Computed values

Q: What does SevenNet-l3i5 (machine-learned potential) give for Sr3Sc2Cr2As2O5 (I4/mmm, no. 139)?
A: The volume is 17.3 Å³/atom.

Task: estimate the DFT (LDA) result for ScPd2 (Fd-3m).
Answer: volume 16.3 Å³/atom

Q: What does MACE-MPA-0 (machine-learned potential) give for Cr2Pt2AgAu3 (Fmmm, no. 69)?
A: The volume is 16.7 Å³/atom.

Task: estimate the MACE-MPA-0 (machine-learned potential) result for Cu3Ag2Zn (Cmmm, no. 65) (remark: doubtful: it relaxed to a cell whose proportions differ from the given one's by over 8%).
Answer: volume 14.4 Å³/atom

Q: What does BEEF-vdW give for VWZn (P3m1, no. 156) ((11-20) biaxial strain, ε = +2%)?
A: The volume is 15.1 Å³/atom.

Q: What does SevenNet-l3i5+D3(BJ) (machine-learned potential) give for C4H12Si (Pnma, no. 62) (pressurized to 2 GPa)?
A: The volume is 7.5 Å³/atom.

Q: What does DFT-r2SCAN give for TaRu2 (P6422, no. 181) (pressurized to 6 GPa)?
A: The volume is 15.0 Å³/atom.

Q: What does DFT (LDA) give for AgCu2BiSe4 (I-42m, no. 121)?
A: The volume is 23.8 Å³/atom.